First-principles data

## clean InP(110) surface, neutral O atom on P's site, cell cross-section 1.47 nm² parallel to the surface
r2SCAN+rVV10 results
mean O–host bond length ⟨d⟩ at a site in the outermost atomic layer: 2.16 Å
d_mean of the O–host bonds, O in the 2nd atomic layer: 2.28 Å
average bond distance ⟨r⟩ to the surrounding host atoms for O in the third atomic plane: 2.29 Å
mean host–O bond length, layer 4: 2.29 Å
d_avg of the O–host bonds with O in atomic layer 6: 2.29 Å